{"compound": "dissociation of adsorbed RuOF4 into adsorbed RuOF3 and F on NH-precovered Ru(0001) (7.9 NH per nm²)", "system": "cell cross-section 1.02 nm^2", "method": "rev-vdW-DF2", "remark": "this method missed its lab check on clean surfaces' barriers; the layer rearranges into a higher form than its reference, and a lower one may exist; the barrier may be too high, as the path starts above the reactants' lowest state", "forward activation barrier from the adsorbed reactant [eV]": 0.81}
{"compound": "α-gallium(III) nitride", "system": "P(N)-N(i), charge -1, C1 symmetry, local vibrational mode: the 2nd highest of 3 found about its light atoms, in a phonon gap", "method": "RPBE at r2SCAN's lattice", "remark": "its lab check passed, but had no case like this", "mode frequency (harmonic) [cm⁻¹]": 387}
{"compound": "cubic gallium(III) phosphide", "system": "Mg(Ga)-Te(P), charge 0, atom: Ga with 3 P at 2.33 to 2.34 Å and 1 Te at 2.61 Å, 2.6 Å from the defect", "method": "HSE06 ΔSCF on r2SCAN geometries", "remark": "such values missed their lab check, which had only other elements; one k-point can split like atoms by about 0.3 eV", "Ga 2p binding energy shift with respect to the pristine bulk [eV]": 0.25}
{"compound": "TaBr5 adsorbed on Si-terminated TaSi2(10-12) precovered with 11.8 Si per nm²", "system": "1.53 nm² cell", "method": "r2SCAN+rVV10//rev-vdW-DF2", "remark": "the same calculation in rev-vdW-DF2 missed its lab check on clean surfaces; an adsorbed state may be short-lived; the clean surface was searched harder than the layer", "ΔΔE_ads vs. clean surface (positive = weaker binding) [eV]": 0.56}
{"compound": "4H-SiC(11-20) with 29.8 F per nm² adsorbed onto the initially bare surface", "system": "1.07 nm^2 surface supercell", "method": "rev-vdW-DF2//r2SCAN+rVV10", "remark": "a rebuilt layer, which a real surface needn't reach; r2SCAN+rVV10 missed its lab check on level shifts", "change in vacuum level on surface modification, aligned to the potential in the slab interior [eV]": 0.95}
{"compound": "amorphous In-Ga-Zn oxide (In:Ga:Zn = 10:1:1)", "system": "O atom (bonded to 4 In at 2.15 to 2.29 Å), defect-free, quenched sample 5", "method": "LAK on r2SCAN geometries", "remark": "such values missed their lab check; a learned potential made the glass", "oxygen-17 quadrupolar coupling C_Q [MHz]": -2.48}
{"compound": "Ge4Se3S", "space_group": "P-1", "system": "In on Ge's site, an ordered alloy, on the 2i site with 1 S + 2 Se neighbours at a mean 2.53 Å", "method": "HSE", "nearest-neighbor In-S distance (charge state +1) [Å]": 2.55, "off-center displacement of In (charge state +1) [Å]": 0.12, "nearest-neighbor In-S distance (charge state 0) [Å]": 2.63, "off-center displacement of In (charge state 0) [Å]": 0.19, "nearest-neighbor In-S distance (charge state -1) [Å]": 2.78, "off-center displacement of In (charge state -1) [Å]": 0.35}
{"compound": "monoclinic zirconium dioxide", "space_group": "P21/c", "system": "O(i), total magnetic moment 0 μB for q = 0 and 1 μB for q = -1", "method": "r²SCAN", "remark": "a lower electronic state was found; one charge is never the lowest (negative U); such values missed their lab check", "Franck–Condon shift d_FC in charge state 0, from the geometry of charge state -1 [eV]": 2.26}